DFT results

amorphous In2O3, In atom (bonded to 6 O at 2.03 to 2.41 Å), defect-free, quenched sample 6 by DFT-r2SCAN (remark: such values missed their lab check, which had only other elements; a learned potential made the glass) => quadrupole coupling C_Q of ¹¹⁵In 288 MHz, field-gradient asymmetry η 0.58